DFT results

Compound, System, Method, Remark, Oxygen-17 quadrupolar coupling C_Q [MHz], Quadrupolar asymmetry
reduced-density amorphous InGaZnO4 (ρ = 5.53 g cm⁻³), "O atom (bonded to 2 In and 1 Zn; 3.95 Å from the defect) at an O vacancy holding one H (charge +1; as H on metal; the missing O was bonded to 2 In and 1 Zn; nearest metals In at 2.1 Å, In at 2.1 Å, Zn at 2.7 Å, Zn at 3.6 Å and Zn at 3.6 Å)", DFT-r2SCAN, such values missed their lab check; a learned potential made the glass, 5.08, 0.49